Simulation summary

| formula | symmetry | system | method | remark | result |
|---|---|---|---|---|---|
| a-Al2O3/a-InGaZn4O7 stack | - | O atom (bonded to 3 Al at 1.77 to 1.94 Å; 4.7 Å from the defect's centre; 3.6 Å into the amorphous Al2O3 from the interface) at an O vacancy with added 2 H (charge +4; 0.1 Å into the amorphous InGaZn4O7 from the interface) in a stack | PBEsol ΔSCF on HSE06 geometries | atoms' shifts narrowly missed their lab check; one small model of the interface; includes a wider rearrangement of the stack; the passivant doesn't stay bonded at the defect; includes this model's interface dipole | O 1s binding energy shift relative to the average inside the defect-free amorphous InGaZn4O7 1.26 eV; initial-state O 1s CLS vs. the mean line of the defect-free a-InGaZn4O7 interior -0.06 eV; final-state term in ΔEB(O 1s), taking the interior mean of the defect-free amorphous InGaZn4O7 as zero 1.32 eV |
| zinc-blende aluminum arsenide | F-43m, no. 216 | Pb(Al) center | DFT-r2SCAN | - | QTAIM charge of the Pb atom with the defect in the +1 charge state 0.61 e |
| Zn(acac)2 adsorbed on α-cristobalite SiO2(101) with 4.9 single silanols per nm² | - | coverage 0.61 per nm², intact | r2SCAN+rVV10 | - | energy cost of deforming the surface to its adsorbed geometry 0.22 eV; distortion energy of the adsorbate, E_dist,ads 0.06 eV; interaction energy of adsorbate and substrate frozen in their adsorbed geometries -1.58 eV; change in nonlocal dispersion energy on adsorption -0.50 eV |
| the gas-phase reaction Zn(SiH3)Cl → ZnCl + SiH3 | - | - | a collision-limit estimate on r2SCAN-D4//PBE0-D3(BJ) | not checked against measurements | upper limit of log10 k∞ (k∞ in s⁻¹) at 200 °C -13.6; upper limit of log10 k∞ (k∞ in s⁻¹) at 300 °C -8.1; upper limit of log10 k∞ (k∞ in s⁻¹) at 400 °C -4.3 |
| beta-silicon nitride | P6_3/m, no. 176 | H(i) center, charge +1, C3 symmetry, local vibrational mode: the highest of 3, mainly a stretch of N-H | RPBE at r2SCAN's lattice | rough, as the stretch pulls hard on its neighbours | ω_harm 2334 cm^-1 |
| interstitial C at the coincidence interface of tetragonal WSi2(110) with Ta-terminated WC-type TaN(0001) | - | one solute atom per 0.71 nm², matched at 4:9 surface cells, rotated by 0.2°, TaN strained by 3.1% and 2.3% | DFT-PBEsol | the same calculation in r2SCAN missed its lab check; an idealized interface, with no sites tried inside the TaN; the conductor would break within itself first | solute-induced change in the work of separation per solute atom in the Rice-Wang model, solute on the WSi2 side after fracture (negative = embrittling) 0.03 eV |
| bare Mo(110) | - | reaction MoO2(acac)2 → C10H13MoO6* + H* (by C-H scission; MoO2(acac)2 = bis(acetylacetonato)dioxomolybdenum) at a full inhibitor layer of aniline (bound by aniline → C6H6N* + ½ H2; 2.6 per nm²), 1.54 nm² cell | r2SCAN+rVV10 | not checked against measurements; a product has no bond to the surface, and might desorb | reaction energy from the separated reactants to the adsorbed products -1.06 eV |
| the gas-phase dissociation P2H4⁻ → PH2PH⁻ + H | - | parent molecule: diphosphane | ωB97M-V//ωB97X-D3(BJ) | not checked against measurements; the ion is at best metastable | dissociation energy at 0 K 1.44 eV |
| gas-phase reaction e + CrO2Cl(NH2) → NH2⁺ + CrO2Cl + 2e | - | - | ωB97M-V//ωB97X-D3(BJ) | not checked against measurements; unsure, as CCSD(T) disagrees; the double hybrid and the other functionals disagree | thermodynamic threshold (T = 0 K) 13.81 eV |
| Hf0.5Zr0.5O2:Sr (Pca2₁, 6.25% cation-site substitution, 3.12% of O sites vacant for charge balance) | - | (111)-oriented film at +2% biaxial strain, single Hf15Zr15Sr2O62 special quasirandom structure | r2SCAN+rVV10 | not checked against measurements | average high-frequency dielectric constant ε∞ 4.76 |
| gaseous Si(OH)(OEt)3 | - | name: triethoxy(hydroxy)silane | ωB97X-D3(BJ) | - | shortest central atom–ligand distance d(Si–O) 1.630 Å; longest center-to-ligand Si–O distance 1.639 Å; minimum O-Si-O angle 106 degrees; widest O–Si–O angle 116 degrees |
| amorphous indium-gallium oxide (2:1 In:Ga) | - | Ga atom (with a share of the trapped electrons; neighbours O at 1.90, 1.91 and 1.99 Å; nearest metal In at 2.60 Å; 4.14 Å from the defect) at interstitial H (charge -1; as a hydroxyl; nearest metals In at 2.4 Å, In at 2.5 Å, In at 2.6 Å, Ga at 2.8 Å and In at 3.1 Å) | r2SCAN ΔSCF | not checked against measurements; a learned potential made the glass; the structure isn't a minimum in HSE06; it may ionize in a larger cell; metals trap two of the electrons, and in HSE06 such forms are almost never as stable as charge +1; without the cell's charged background, about 0.2 eV higher per unit of positive charge | core-electron binding energy shift ΔCEBE of Ga 2p from the Ga mean in the defect-free film -0.75 eV |
| clean α-Al2O3(0001) | - | surface Al atom (bonded to 3 O, and to Cl of the adsorbate; 0.3 Å above the adsorbate-free surface's top heavy atom) beside intact adsorbed BCl3, coverage = 0.73/nm2 | PBEsol ΔSCF on r2SCAN+rVV10 geometries | its lab check passed, but had no case like this; its calibration, in a metal, may not carry over; at best metastable, as a reacted form is lower; a bond of the surface opens | Al 2p3/2 core-electron binding energy (CEBE) from the adsorbate-free substrate's vacuum level on a scale anchored to one measured line 78.82 eV |
| fourth transition state in the aqueous cleavage of the Si-O bond of Si(NHSiH3)(OSiH3)(OH)-OSiH3 (a cluster model of silicon oxynitride) by acid hydrolysis with H3O⁺ | - | 3 further explicit waters, etchant at 1 mol/L, associative path; at this point: Si-O breaks | ωB97M-V/SMD//B3LYP-D4 | - | Wiberg bond index (WBI) for the Si-O bond to the departing group 0.16; intrinsic atomic orbital partial charge on the central silicon atom 1.88 e; IAO-derived partial atomic charge on the O being displaced -0.86 e |
| Ca2GePd3 | R-3m, no. 166 | r2SCAN-relaxed structure | LAK | - | resistivity–mean free path product for transport along a, constant-λ approximation 33.0 ×10⁻¹⁶ Ω m²; ρ₀λ product along c (constant mean free path approximation) 16.9 ×10⁻¹⁶ Ω m²; ρλ product (constant mean free path, from the direction-averaged conductivity) 25.0 ×10⁻¹⁶ Ω m² |
| fcc copper (111) junction with a 4-atomic-plane rock-salt TiC(001) liner | - | stacking sequence from the bottom, 5:3:5 surface-cell match, coherency strain at most 1.8%, relative azimuthal rotation of close-packed rows between neighbours 14° then 14°, untwinned leads of identical orientation | DFT-r2SCAN | an idealized interface | net Bader charge per unit area of the lower Cu 0.3 e/nm²; electrons lost per unit area by the TiC (Bader analysis, negative if gained) -0.6 e/nm²; net Bader charge per unit area of the upper Cu 0.3 e/nm² |
| the reaction 2 Ta(CH3)3Cl2(g) + 26/7 [AlH(CH3)2]2(g) → Ta2Al(s) + 17/7 Al(CH3)3(g) + 43/14 Al(CH3)2Cl(g) + 13/14 AlH(CH3)Cl(g) + 13/2 CH4(g) | - | - | ωB97M-V with measured sublimation enthalpies and rev-vdW-DF2's formation energy of the solid | this method missed its lab check | ΔH_rxn(298 K) -5.43 eV |
| clean Cu(111) surface | - | reaction [C5HF6O2]* + Ru(EtCp)2 → EtCp* + [C5HF6O2]Ru(EtCp)* (Ru(EtCp)2 = bis(ethylcyclopentadienyl)ruthenium) at a full inhibitor layer of hexafluoroacetylacetone (enol) (bound by Hhfac → C5HO2F6* + ½ H2; 2.7 per nm²), simulation cell cross-section 1.48 nm² | optB88-vdW//r2SCAN+rVV10 | not checked against measurements; from a constrained structure, not a true saddle | saddle-point energy relative to the isolated reactants 2.81 eV; energy barrier with respect to the adsorbed state 3.59 eV |
| gas-phase reaction SeMe2 + NH3 → SeMe(NH2) + CH4 | - | - | CCSD(T)//ωB97M-V | not checked against measurements; the barrier from the reactants' complex may be much higher | enthalpy of activation at 298 K (one step, relative to separated reactants) 365.2 kJ mol⁻¹ |
| amorphous gallium-zinc oxide (2:1 Ga:Zn) | - | O atom (bonded to 2 Ga and 1 Zn; 2.88 Å from the defect) at an O vacancy (charge 0; the missing O was bonded to 3 Ga; nearest metals Ga at 1.4 Å, Ga at 1.6 Å, Ga at 2.3 Å, Zn at 3.2 Å and Ga at 3.3 Å) | DFT-r2SCAN | not checked against measurements; a learned potential made the glass; with the core hole its sign may differ | initial-state ΔBE(O 1s) vs. the O mean in the defect-free film -0.23 eV; defect-induced initial-state shift in the O 1s binding energy of the same atom -0.32 eV |
| gas-phase reaction HfCl4 + SiH(OSiH3)3 → Hf(Si(OSiH3)3)Cl3 + HCl | - | second reactant: a molecular model of a hydride; surface modeled: silica | PBE0-D3(BJ) on a saddle from the learned potential OrbMol-v2 | not checked against measurements; DFT didn't confirm this saddle | saddle-point electronic energy on the singlet PES relative to the reactant asymptote 139.9 kJ mol⁻¹ |
| the gas-phase dissociative electron attachment e⁻ + SO(OH)2 → S(OH)2⁻ + O | - | parent molecule: sulfurous acid | B2GP-PLYP-D3(BJ)//ωB97X-D3(BJ) | not checked against measurements | thermodynamic threshold (T = 0 K) 4.75 eV |
| gas-phase reaction HfCpCl3 + cyclo[NHSiH2NHSiH2] → Hf(cyclo[NSiH2NHSiH2])CpCl2 + HCl | - | second reactant: a molecular model of a silazane ring of two Si; surface modeled: silicon nitride | PBE0-D3(BJ)//ωB97X-D3(BJ) | not checked against measurements; the saddle lies below the separated products; a structure keeps a stray imaginary mode; a lower saddle may exist | H(TS) − H(separated reactants) at 298 K on the singlet (S = 0) surface 39.7 kJ mol⁻¹ |
| gas-phase dissociative electron attachment e⁻ + SiMe2(SMe) → SiMe2 + SMe⁻ | - | - | r2SCAN-D4//ωB97X-D3(BJ) | not checked against measurements | thermodynamic threshold (T = 0 K) 1.23 eV |